Simulation summary

We ran GGA-PBEsol on Al4Co3Pt (space group P4/mmm) and found that its average DOS within approximately ±0.4 eV of the Fermi level is 0.421 states/eV per atom.
When MgCaSr14 (space group P4/mmm) is calculated with mBEEF, the average DOS within approximately ±0.4 eV of the Fermi level is 1.122 states/eV per atom.
When Mn substituting for Co (site 5 of 7) in Co7Ni2Cu (space group P3m1) (14.3% Mn) is calculated with OFR2, the average DOS within approximately ±0.4 eV of the Fermi level is 0.976 states/eV per atom, the spin polarisation near the Fermi level is -35.91 %, the cell spin magnetic moment is 10.75 Bohr magnetons and the maximum spin magnetic moment on a single atom is 1.697 Bohr magnetons.
We ran GGA-PBEsol on Cd2Zn25 (space group C2/m) (two solute atoms near each other) and found that its average DOS within approximately ±0.4 eV of the Fermi level is 0.210 states/eV per atom and its pair binding energy (negative = bound) is 0.021 eV.
We ran GGA-PBEsol on a neutral Ti-on-Ga antisite defect (Ti_Ga) in GaTi3 (space group Pm-3n) (calculated in a cell of 32 atoms) and found that its average DOS within approximately ±0.4 eV of the Fermi level is 1.266 states/eV per atom.
When the neutral O vacancy (V_O) in Nb6O (space group C2/m) (calculated in a cell of 28 atoms) is calculated with HSEsol, the average DOS within approximately ±0.4 eV of the Fermi level is 0.697 states/eV per atom.
We ran r2SCAN+rVV10 on a neutral interstitial O atom (O_i) in Rh7Cr (space group Fm-3m) (calculated in a cell of 32 atoms) and found that its average DOS within approximately ±0.4 eV of the Fermi level is 1.108 states/eV per atom, its spin polarisation near the Fermi level is 15.16 %, its cell spin magnetic moment is 6.858 Bohr magnetons and its maximum spin magnetic moment on a single atom is 2.882 Bohr magnetons.
When a substitutional Nb impurity at the Pd site (Nb_Pd) in In3Pd2 (space group P-3m1) (Nb doping level: 16.7%) is calculated with r²SCAN, the average DOS within approximately ±0.4 eV of the Fermi level is 0.429 states/eV per atom.
We ran GGA-PBEsol on a neutral Al-on-Ni antisite in NiCu2Al4 (space group I4/mmm) (28-atom cell) and found that its average DOS within approximately ±0.4 eV of the Fermi level is 0.267 states/eV per atom.
When a substitutional Ta impurity at the Hf site (Ta_Hf) in ZnHf2 (space group I4/mmm) (1 out of 18) is calculated with GGA-PBEsol, the average DOS within approximately ±0.4 eV of the Fermi level is 0.754 states/eV per atom.
When AlPd3 (space group P4/mbm) is calculated with HSE, the average DOS within approximately ±0.4 eV of the Fermi level is 0.392 states/eV per atom.
When Rh at a substitutional site (Rh_Ag) in Ag (1 out of 27) is calculated with GGA-PBEsol (remark: doubtful), the average DOS within approximately ±0.4 eV of the Fermi level is 0.261 states/eV per atom.
We ran r2SCAN+rVV10 on NiRu2W (space group P4/mmm) and found that its average DOS within approximately ±0.4 eV of the Fermi level is 0.630 states/eV per atom.
When a substitutional Hf impurity at the Mo site (Hf_Mo) in MoTiNb2C4 (space group I-4m2) (1 out of 4) is calculated with r2SCAN+rVV10, the average DOS within approximately ±0.4 eV of the Fermi level is 0.364 states/eV per atom.
When the neutral Ag vacancy (V_Ag) in Zn5AgPt4 (space group P4/mmm) (calculated in a cell of 40 atoms) is calculated with GGA-PBEsol, the average DOS within approximately ±0.4 eV of the Fermi level is 0.240 states/eV per atom.
We ran GGA-PBEsol on Ni4PtPd3Fe4Co4 (space group C2/m) and found that its average DOS within approximately ±0.4 eV of the Fermi level is 0.923 states/eV per atom, its spin polarisation near the Fermi level is -61.18 %, its maximum spin magnetic moment on a single atom is 2.824 Bohr magnetons and its formation energy referenced to the P2/m phases of CoFePdNi and CoFePtNi is -0.475 meV/atom.